Within r²SCAN, the (100) surface of PdAsS (P213) is found to have a workfunction of 5.11 eV.
A (10-10)-oriented surface of U$_2$Co$_3$Si (P6$_3$/mmc) was studied in r²SCAN, where its workfunction equals 3.21 eV.
Within r2SCAN+rVV10, a (001)-oriented surface of Cs$_4$O (I4$_1$/amd) is found to have a workfunction of 1.76 eV.
A (310)-oriented surface of AuTl$_8$ (I4/mmm) was studied in GGA-PBEsol, where its workfunction equals 3.68 eV.
Within r²SCAN, a (112)-oriented surface of MgZr$_3$Pd$_{12}$ (P4/mmm) is found to have a workfunction of 4.37 eV.
The (001) surface of HfCu (P4/nmm) was studied in r2SCAN+rVV10, where its workfunction equals 4.52 eV.
Within r²SCAN, the (001) surface of Ti3IrO (Cmcm) is found to have a workfunction of 3.43 eV.
Within r²SCAN, a (321)-oriented surface of D8m pentavanadium trisilicide is found to have a workfunction of 4.22 eV.
Within r²SCAN, a (011)-oriented surface of Pd$_2$InAs (P2$_1$/c) is found to have a workfunction of 4.55 eV.
Within r²SCAN, a (102)-oriented surface of HfAu (P4/mmm) is found to have a workfunction of 4.08 eV.
Within r²SCAN, a (010)-oriented surface of Mg$_2$Ag$_5$ (C2/c) is found to have a workfunction of 4.19 eV.
A (40-1)-oriented surface of Pt$_8$Si$_2$B (C2/m) was studied in r²SCAN, where its workfunction equals 5.25 eV.
Within r²SCAN, a (201)-oriented surface of Zr$_4$C$_2$O (C2/m) is found to have a workfunction of 3.42 eV.
A (010)-oriented surface of Ti$_3$VMo (P2$_1$/m) was studied in r²SCAN, where its workfunction equals 4.29 eV.
Within r²SCAN, a (321)-oriented surface of Cr3Si-type Zr$_3$Hg is found to have a workfunction of 3.50 eV.
A (021)-oriented surface of La$_2$Pt$_4$Cu$_3$ (Cmce) was studied in r²SCAN, where its workfunction equals 4.24 eV.
Within r²SCAN, a (010)-oriented surface of Mn$_2$Co$_3$Ga (Cmmm) is found to have a workfunction of 4.59 eV.
The (10-17) surface of Y2AgTe (R-3m) was studied in r²SCAN, where its workfunction equals 3.81 eV.
A (021)-oriented surface of Ca$_2$LaRh (Pnma) was studied in r²SCAN, where its workfunction equals 2.64 eV.
A (310)-oriented surface of CuNi$_2$O$_4$ (Fd-3m) was studied in r²SCAN, where its workfunction equals 5.73 eV.
Within r²SCAN, a (10-10)-oriented surface of LuCu$_4$In (P6$_3$mc) is found to have a workfunction of 4.05 eV.
The (20-1) surface of BaAu2Cd3 (C2/m) was studied in r²SCAN, where its workfunction equals 3.53 eV.
A (0001)-oriented surface of ZrTa$_2$C$_2$ (R-3m) was studied in r²SCAN, where its workfunction equals 4.96 eV.
The (130) surface of Hf2ZrPb (Cmcm) was studied in r²SCAN, where its workfunction equals 3.72 eV.
Within r²SCAN, a (001)-oriented surface of Sc$_3$RuC$_4$ (Immm) is found to have a workfunction of 2.16 eV.
Within r²SCAN, a (20-3)-oriented surface of Y$_3$U$_2$Ru$_4$ (C2/m) is found to have a workfunction of 3.33 eV.
Within r²SCAN, the (111) surface of Hf2Zr2O (P4/mmm) is found to have a workfunction of 4.25 eV.
Within r²SCAN, a (011)-oriented surface of Hf$_2$Sn (Pnma) is found to have a workfunction of 4.14 eV.
Within r²SCAN, a (01-11)-oriented surface of Fe$_2$Ga$_3$ (P-3m1) is found to have a workfunction of 4.55 eV.
The (131) surface of Ti3Zn2Ga (Cmmm) was studied in r²SCAN, where its workfunction equals 4.32 eV.
Within r²SCAN, a (131)-oriented surface of Sc$_3$AsTe$_2$ (C2/m) is found to have a workfunction of 3.40 eV.
Within r²SCAN, a (100)-oriented surface of Zr$_5$VSb$_2$ (I4/mcm) is found to have a workfunction of 3.93 eV.